When Ru2ZnB2 (space group Cmmm) is calculated with HSE06, the calculated band gap is 0.0 eV. We ran HSE06 with spin-orbit coupling where it matters, averaged at 300 K, over all directions on orthorhombic ThNb<sub>2</sub>WO<sub>10</sub> (space group Cmm2) (carriers: holes) and found that its mean hole mass in HSE06 is 0.82 mₑ. We ran HSE06 on monoclinic InWO<sub>4</sub> (space group C2/m) and found that its calculated band gap is 1.9 eV. When HoScPd (space group Pnma) is calculated with r2SCAN, the Fermi velocity is 2.18 10⁵ m/s. We ran HSE06 on NaSbSe2 (space group R-3m) and found that its assured complexity factor of the holes in HSE06 is 8.6, its assured density-of-states mass of the holes in HSE06 is 3.29 mₑ, its complexity factor of the electrons in HSE06 is 1.4, its electron mass in HSE06, in the lightest direction is 0.15 mₑ, its electron mass in HSE06, in the heaviest direction is 1.04 mₑ and its least vertical distance from the electrons' band to the next, near its edge, in HSE06 is 1.14 eV. When Ag2AuSn5P6 (space group Cm) is calculated with r²SCAN's bands fitted to HSE06's (with spin-orbit coupling), the band gap of the bands used, in HSE06 with spin-orbit coupling is 0.91 eV. When tetragonal Cu<sub>2</sub>HgSiSe<sub>4</sub> (space group I-42m) is calculated with HSE06, the calculated band gap is 0.9 eV. When KLaTe2 (space group R-3m) is calculated with r²SCAN+rVV10, the bulk modulus is 29 GPa. When the (11-20) facet of rhombohedral RbPbF<sub>3</sub> (space group R3c) is calculated with r²SCAN+rVV10, the surface energy is 0.3 J/m2. We ran r2SCAN on Ti2NbFe2NiAs3 (space group I-4m2) and found that its net moment is 0.0 μB/atom. We ran r²SCANh on trigonal ScMg<sub>3</sub>Al<sub>5</sub>C<sub>6</sub> (space group P31m) and found that its energy of formation is -0.2 eV/atom. We ran rev-vdW-DF2 on tetragonal ZrAgBi (space group P4/nmm) and found that its bulk modulus is 86 GPa.